Simulation summary

Ga₃In₅Se₇S (space group No. 156), (0001) plane strained biaxially by +2.4% / r2SCAN+D3(BJ) / atomic volume 28 Å3/atom
SiTe₂ (silicon ditelluride) (space group No. 140) / SCAN / computed energy gap 0.0 eV
CrMn3Ni2 (space group Amm2), +0.8% biaxial strain in the (001) plane / r2SCAN / density of electronic states g(E) within roughly 0.2 eV on either side of the Fermi level 1.263 states/eV per atom / strain energy Es 1.835 meV per atom / average in-plane normal stress (+ tensile, − compressive) 3.583 GPa
Pd₅TiSi (space group No. 123) / optB88-vdW / density of electronic states g(E) within roughly 0.2 eV on either side of the Fermi level 0.477 states/eV per atom / arithmetic mean of the Voigt and Reuss shear moduli 69.44 GPa / polycrystalline Young's modulus (Hill) 183.8 GPa / C11 245.4 GPa / C12 148.4 GPa / C13 127.1 GPa
TlLiO (space group No. 12) / r2SCAN+D3(BJ) / harmonic average of the effective mass of holes over crystal directions 0.618 m0 / relative energy vs. the Pmmn polymorph 63.45 meV per atom
Cs₂SnF₆ (cesium hexafluorostannate(IV)) (space group No. 225) / PET-MAD-S 1.6 (machine-learned potential) / atomic volume 21 Å3/atom
C₂H₁₂Ga₂N₂ (space group No. 14), 2 GPa / r2SCAN+D3(BJ) / computed energy gap 5.1 eV
Y3C (space group R-3m) / r2SCAN / a 3.600 Å / c lattice constant 27.55 Å / calculated density 4.489 g/cc / mean NN distance 2.759 Å / smallest first-neighbour distance of yttrium 2.479 Å / longest Y bond length in the first coordination shell 3.851 Å
FePd8Cu2 (space group C2/m), +2% biaxial strain in the (001) plane, other dimensions held / PBEsol (remark: doubtful) / strain energy Es 14.23 meV per atom
BaRbCl₃ (space group No. 148) / PET-OMat-S (machine-learned potential) / C44 4.97 GPa / Poisson's ratio (Hill) 0.348 / vL (polycrystal) 2.718 km/s / polycrystalline shear wave velocity 1.311 km/s / θD from elastic constants 127.2 K
NiCoSi₄ (space group No. 59), (100) plane strained biaxially by +1.5% / WC / atomic volume 13 Å3/atom
Gd2PdAl4Si2 (space group I4/mmm) / PET-OMat-S (machine-learned potential) / bulk modulus B 91 GPa